OH-terminated amorphous SiO$_2$ (4.1 OH nm⁻²), reaction [C2H2N3]* + MoO2Cl2 → Cl* + [C2H2N3]MoO2Cl at a full inhibitor layer of 1,2,4-triazole (bound by triazole + OH* → C2H2N3* + H2O; 3.4 per nm²), 10 Pa gas pressure, 1.45 nm² cell; transition-state theory on ωB97M-V//r²SCAN+rVV10 (remark: not checked against measurements; from a constrained structure, not a true saddle; one patch of a glass that a learned potential made; the slab has a lower form; with estimated vibrations); log10 of the net rate per site in s⁻¹, ignoring competing reactions (250 °C): -8.3; log10 of the net rate per site in s⁻¹, ignoring competing reactions (400 °C): -6.5; log10 of the net rate per site in s⁻¹, ignoring competing reactions (550 °C): -5.3
amorphous Si3N4 with 4.3 NH2 and 4.3 NH per nm², reaction N-H* + HfCl4 → N-HfCl3* + HCl at a full inhibitor layer of butylamine (bound by BuNH2 → C4H11N*; 1.7 per nm²), less one molecule per cell,, 1.16 nm² cell, gas at 10 Pa; transition-state theory on r²SCAN+rVV10 (remark: not checked against measurements; from a constrained structure, not a true saddle; its edge-sharing tetrahedra may be unusually reactive; one patch of a glass that a learned potential made; the products lie above the transition state; the slab has a lower form; with estimated vibrations); log10 of the net rate per site in s⁻¹, ignoring competing reactions (150 °C): -3.9; log10 of the net rate per site in s⁻¹, ignoring competing reactions (250 °C): 0.0; log10 of the net rate per site in s⁻¹, ignoring competing reactions (350 °C): 2.7
clean ruthenium (0001) surface, reaction [C4H10O3P]H* + HfCl4 → [C4H10O3P]HfCl3* + HCl at a full inhibitor layer of butylphosphonic acid (bound by BuPO3H2 → PC4H10O3* + ½ H2; 5.7 per nm²), 10 Pa gas pressure, 1.57 nm² cell; transition-state theory on optB88-vdW//r²SCAN+rVV10 (remark: not checked against measurements; a chelated product may be lower; a higher saddle may lie on the way; an unconfirmed saddle; the reference layer relaxed to a lower form; the separated products may be too high; with estimated vibrations); log10 of the net rate per site in s⁻¹, ignoring competing reactions (150 °C): -14.8; log10 of the net rate per site in s⁻¹, ignoring competing reactions (250 °C): -11.6; log10 of the net rate per site in s⁻¹, ignoring competing reactions (350 °C): -9.4
clean tungsten (110) surface, reaction Mo(PhEt)2 → C16H19Mo* + H* (by C-H scission; Mo(PhEt)2 = bis(ethylbenzene)molybdenum) at a full inhibitor layer of butanal (bound by butanal → C4H7O* + ½ H2; 4.0 per nm²), 10 Pa gas pressure, 1.48 nm² cell; transition-state theory on rev-vdW-DF2//r²SCAN+rVV10 (remark: not checked against measurements; assumes that the H is carried off; with estimated vibrations); log10 of the net rate per site in s⁻¹, ignoring competing reactions (150 °C): -17.9; log10 of the net rate per site in s⁻¹, ignoring competing reactions (250 °C): -15.1; log10 of the net rate per site in s⁻¹, ignoring competing reactions (350 °C): -13.1
OH-terminated amorphous Al$_2$O$_3$ (7.2 OH nm⁻²), reaction C6H5S* + H2 → PhSH + H* at a full inhibitor layer of benzenethiol (bound by PhSH + OH* → C6H5S* + H2O; 2.7 per nm²), 10 Pa gas pressure, 1.11 nm² cell; transition-state theory on optB88-vdW//r²SCAN+rVV10 (remark: r2SCAN+rVV10 missed its lab check on layers' densities and losses; a higher saddle may lie on the way; includes a surface proton's move; one patch of a glass that a learned potential made; other bonds change too; the loss may only thin the layer; the reference surface relaxed to a lower form; the slab has a lower form); log10 of the net rate per site in s⁻¹, ignoring competing reactions (150 °C): -15.4; log10 of the net rate per site in s⁻¹, ignoring competing reactions (250 °C): -11.3; log10 of the net rate per site in s⁻¹, ignoring competing reactions (350 °C): -8.9; log10 of the net rate per site in s⁻¹, ignoring competing reactions (450 °C): -7.3
OH-terminated amorphous HfO$_2$ (6.7 OH nm⁻²), reaction [C5H7O2]* + HfCl4 → Cl* + [C5H7O2]HfCl3* at a full inhibitor layer of acetylacetone (enol) (bound by Hacac + OH* → C5H7O2* + H2O; 3.3 per nm²), 10 Pa gas pressure, 1.19 nm² cell; transition-state theory on rev-vdW-DF2//r²SCAN+rVV10 (remark: not checked against measurements; from a constrained structure, not a true saddle; in the adsorbed product the ligand only bridges to the surface; one patch of a glass that a learned potential made; the product can fall back, so it assumes a further step that takes 1 s; the top may be a constrained point on the way into the layer; with estimated vibrations); log10 of the net rate per site in s⁻¹, ignoring competing reactions (150 °C): 1.0; log10 of the net rate per site in s⁻¹, ignoring competing reactions (250 °C): -0.1; log10 of the net rate per site in s⁻¹, ignoring competing reactions (350 °C): -2.4